With r2SCAN, we obtain for a Ga atom (with a share of the trapped electrons; neighbours O at 1.87, 1.87 and 1.92 Å; nearest metal In at 2.61 Å; 1.47 Å from the defect) at an O vacancy (charge 0; the missing O was bonded to 1 In, 1 Ga and 1 Zn; nearest metals Ga at 1.5 Å, Zn at 1.8 Å, In at 1.8 Å, In at 3.4 Å and Zn at 3.4 Å) in a-InGaZnO4 (cooling rate 3 K/ps) (remark: a learned potential made the glass) a change in s-orbital occupation in the atomic sphere relative to the same atom in the defect-free structure of 0.05.